Calculated properties

With r2SCAN meta-GGA, we obtain for Ca8LaPt6 (space group R-3) a resistivity times mean free path along worst axis of 35.8 ×10⁻¹⁶ Ω m².

Calculations on monoclinic Ba₂In₂Al (space group C2/m) with r2SCAN meta-GGA yield an electrons per atom (filled shells, Ba 5p) of 6.0, a band centre from the Fermi level (filled shells, Ba 5p) of -14.05 eV, an electrons per atom (filled shells, In 5s) of 1.4, a band centre from the Fermi level (filled shells, In 5s) of -5.14 eV, an electrons per atom (filled shells, In 5p) of 2.6 and a band centre from the Fermi level (filled shells, In 5p) of -1.55 eV.

Calculations on rhombohedral BaNi₂Ir (space group R-3m) with r2SCAN meta-GGA yield a magnetisation of 0.11 T and a spin polarisation at Fermi level of -80 %.

Calculations on orthorhombic SrPdGa₄ (space group Pmma) with r2SCAN meta-GGA yield an absorption of a small sphere in water (400 to 700 nm) of 12 μm²/μm³ and an absorption of a small sphere in water (700 to 1350 nm) of 3.9 μm²/μm³.